First-principles data

Sn4S2SeTe [Pm]
functional: PET-OMat-S (machine-learned potential)
volume: 29 Å³/atom

Ni6FePt [Fm-3m, No. 225], superlattice with a 1 + 1 repeat
functional: EAM (force field)
bulk elastic modulus: 195 GPa